Simulation summary

Calculations on a neutral tantalum monovacancy (V$_{Ta}$) in TiTaNbC$_3$ in I4mm (supercell size: 30 atoms) with DFT (r2SCAN) yield a mean outward shift of the defect site's first shell of neighbours of 0.066 Å and a largest shift of a host atom of 0.121 Å.